DFT results

FeCo3 [Pmm2], -0.5% biaxial strain in the (001) plane by rev-vdW-DF2 => net spin moment 1.7 Bohr magnetons per atom
Hg2STe [P3m1], +2% biaxial strain in the (0001) plane by r²SCANh (remark: doubtful: the k-mesh, or the interpolation on it, may be too coarse) => calculated electronic band gap 0.3 eV